Simulation summary

| Formula | Symmetry | Case | Functional | Result |
|---|---|---|---|---|
| TaYBr7Cl | P1 | (100)-plane biaxial strain: +1.2% | PBE+D3(BJ) | longest distance from Cl to its first shell of neighbours 2.404 Å; strain normal to the (100) plane -0.788 % |
| FeCo | Cmmm | uniaxial [001] strain of +2.25%, laterally clamped | SevenNet-l3i5 (machine-learned potential) | energy relative to the unstrained cell 6.869 meV/atom; uniaxial stress, positive in tension 8.635 GPa |